DFT results

K2FeGeTe4 in I-42m was studied in r2SCAN+rVV10, where its net magnetization equals 0.50 Bohr magnetons per atom. Within DFT (PBEsol), Mg3HgO4 in #65 is found to have a compression modulus of 150 GPa. Within HISS, Fr2BaSrF6 in Fm-3m (+1% biaxial strain in the (111) plane) is found to have a theoretical min. direct gap of 8.386 eV, a strain energy Es of 0.688 meV/atom and an average in-plane stress (tensile positive) of 0.473 GPa. zinc-blende BeS (+2% strain applied along the [110] axis) was studied in r2SCAN meta-GGA, where its strain energy Es equals 2.946 meV/atom and its axial stress under uniaxial loading (tensile positive) equals 3.303 GPa. Within DFT-LDA, Ta2RuRh in #225 is found to have a lowest Γ-point phonon frequency excluding acoustic modes (imaginary reported as negative) of -52.54 1/cm. Within DFT (PBEsol), HgMnSeTe in P3m1 (remark: not the ground state) is found to have a net magnetization of 1.24 Bohr magnetons per atom. Within r2SCAN meta-GGA, ZnN in #216 is found to have a volume per atom of 11.6 Å^3/atom. CsRbK2Cd4As4 in #12 was studied in DFT (PBEsol), where its lowest Γ-point phonon frequency excluding acoustic modes (imaginary reported as negative) equals 32.03 1/cm.